Computed values

aqueous cleavage of the Si-Cl bond of Si(OSiH3)2(OH)-Cl (a cluster model of SiO2 with leftover Cl) by water (helped by HF), 3 further explicit waters, etchant at 1 mol/L, associative path; ωB97M-V/SMD//B3LYP-D4 (remark: this method missed its lab check; the change with temperature is unreliable); Gibbs energy barrier at 80 °C (largest rise from the reactants or any minimum reached first): 58.4 kJ/mol; log10 of the Eyring rate per bond in s⁻¹ (80 °C, 1 mol/L of etchant): 4.2
Si–O bond cleavage in Si(OH)$_{2}$F-OSiH$_{3}$ (a cluster model of SiO$_{2}$) by HCl in aqueous solution, 3 further explicit waters, etchant at 1 mol/L, its parts already together, direct path with no adduct; ωB97M-V/C-PCM//B3LYP-D4 (remark: this method missed its lab check); Gibbs energy of the reactant complex relative to the separated reactants (25 °C): 20.2 kJ/mol; Gibbs energy of the transition state relative to the separated reactants (Si-Cl forms, Si-O breaks and 2 H transfers, 25 °C): 83.1 kJ/mol; Gibbs energy of the product complex relative to the separated reactants (25 °C): 58.6 kJ/mol
LuOs$_{2}$Si$_{2}$ (I4/mmm); r²SCAN + spin-orbit coupling (remark: not checked against measurements); squared Drude plasma energy (along a): 17.9 eV²; squared Drude plasma energy (along c): 23.2 eV²
Ru(0001) with a quarter monolayer of atomic oxygen adsorbed at hcp hollows in a (2×2) arrangement, surface Ru atom (bonded to 9 Ru, and to Br of the adsorbate; 1.2 Å below the adsorbate-free surface's top heavy atom; one of 2 alike) beside intact adsorbed HfBr4, coverage 0.99 per nm²; r²SCAN ΔSCF on r²SCAN+rVV10 geometries (remark: its lab check passed, but had no case like this; partly dissociated, with a bond stretched by over 18%; a bond of the surface opens); core-level Ru 3d5/2 binding energy (from the Fermi level, calibrated to one measured line): 279.56 eV; core-level Ru 3d5/2 binding-energy shift (relative to the substrate's own line): -0.43 eV; initial-state part of the Ru 3d5/2 shift (relative to the substrate's own line): -0.38 eV; final-state (screening) part of the Ru 3d5/2 shift (relative to the substrate's own line): -0.05 eV